DFT results

When Ba2NiPd (space group R3m) is calculated with r2SCAN+rVV10, the nearest neighbours (Ni–Pd) is 2.52 Å, the nearest neighbours (Ba–Ni) is 3.25 Å and the nearest neighbours (Ba–Pd) is 3.25 Å.
We ran r2SCAN+rVV10 on CsAgBr₂ (space group P4/nmm) and found that its mean Bader basin volume (Cs) is 39.2 Å³, its mean Bader basin volume (Ag) is 21.2 Å³ and its mean Bader basin volume (Br) is 38.0 Å³.
We ran r2SCAN+SOC on AgTaTeO₆ (space group P3̄1c) and found that its valence spin splitting is 0.00 meV, its valence spin splitting coefficient α is 0.00 eV Å, its conduction spin splitting is 0.00 meV and its conduction spin splitting coefficient α is 0.00 eV Å.
We ran r2SCAN+rVV10 on RbZnO (space group Immm) and found that its gap slope with pressure is -17.1 meV/GPa, its computed gap slope with log volume is 0.52 eV, its computed least direct gap slope with log volume is 0.50 eV and its hydrostatic bulk modulus is 30.2 GPa.
When Gd₂Be₂GeSi (space group P6̄m2) is calculated with r2SCAN meta-GGA, the site moments (Gd) is 7.22 μB, the site moments (Ge) is -0.05 μB and the site moments (Si) is -0.06 μB.
We ran HSE06 hybrid DFT on HfSnTe4 (space group Cmc21) and found that its computed least direct gap is 0.68 eV, its computed band gap with spin-orbit coupling is 0.50 eV and its computed least direct gap with spin-orbit coupling is 0.57 eV.
We ran r2SCAN+rVV10 on RbKZn₂Cl₆ (space group C2/c) and found that its field gradient Vzz (Rb) is 4.29 ×10²¹ V/m², its field gradient's asymmetry (Rb) is 0.71, its quadrupole coupling size (Rb) is 13.8 MHz, its highest NQR line (Rb) is 7.48 MHz, its field gradient Vzz (K) is -0.93 ×10²¹ V/m² and its field gradient's asymmetry (K) is 0.93.
When Ba3LuRuIrO9 (space group P63mc) is calculated with r2SCAN meta-GGA, the mean Bader basin volume (Ba) is 22.4 Å³, the mean Bader basin volume (Lu) is 11.2 Å³, the mean Bader basin volume (Ru) is 9.7 Å³, the mean Bader basin volume (Ir) is 11.5 Å³ and the mean Bader basin volume (O) is 12.7 Å³.